DFT results

formula  case  theory  remark  reactive adsorption energy from the gas (negative if exothermic) [eV]
SiH3(NMe2) adsorbed on bare rutile SnO2(110)  coverage 0.78 per nm², reacted: split into SiC2H8N (on O) and H (on O), 1 Si-H bond opened  RPBE-D3//r²SCAN+rVV10  not checked against measurements; electrons probably enter the slab's conduction band, so it's sensitive to the cell and method; depends on the slab's thickness; other products may be lower  -3.42